1. KAgZn3O4 [Cm]: SOGGA calculated band gap 0.2 eV
2. La3ScS6 [P3m1]: PET-OMAD-S+D3(BJ) (machine-learned potential) shear modulus (Hill average) 15.90 GPa, Young's modulus (Hill average) 44.08 GPa, elastic constant C11 90.82 GPa, elastic constant C12 65.27 GPa, elastic constant C13 56.43 GPa, elastic constant C33 64.69 GPa